Calculated properties

r2SCAN+rVV10 gives a random mixed crystal of Pt(Se0.8855S0.1145)2 (space group P-3m1) a formation energy of -0.44 eV atom⁻¹.
r2SCAN meta-GGA gives a random mixed crystal of Zn0.933Ca0.067Se (space group F-43m) a formation energy of -0.91 eV atom⁻¹.
r2SCAN+rVV10 gives galena (lead sulfide) a formation energy of -0.67 eV atom⁻¹. As measured, it has a formation enthalpy of -100.4 kJ/mol (298 K).
r2SCAN meta-GGA predicts that tetragonal BaAl4Sb2O12 (space group I4/m) has a formation energy of -2.75 eV atom⁻¹.
r2SCAN meta-GGA gives V8C7 (space group P4332) a formation energy of -0.64 eV atom⁻¹.
r2SCAN+U+rVV10 predicts that FeInO2Cl2 (space group Pmm2) has a formation energy of -1.52 eV atom⁻¹.
r2SCAN meta-GGA gives Gd3Ga5O12 garnet a formation energy of -2.77 eV atom⁻¹.
r2SCAN meta-GGA predicts that a random mixed crystal of In0.933B0.067N (space group P63mc) has a formation energy of -0.09 eV atom⁻¹.
r2SCAN meta-GGA predicts that a random mixed crystal of (Y0.625Sc0.375)2O3 (space group Ia-3) has a formation energy of -3.84 eV atom⁻¹.
r2SCAN meta-GGA predicts that a random mixed crystal of MnAl0.25Ir0.75 (space group P4/mmm) has a formation energy of -0.50 eV atom⁻¹.
r2SCAN meta-GGA gives Sc3NiC4 (space group Immm) a formation energy of -0.54 eV atom⁻¹.
r2SCAN+U predicts that a random mixed crystal of Zn0.125Mg0.875V2O4 (space group I41/a) has a formation energy of -2.65 eV atom⁻¹.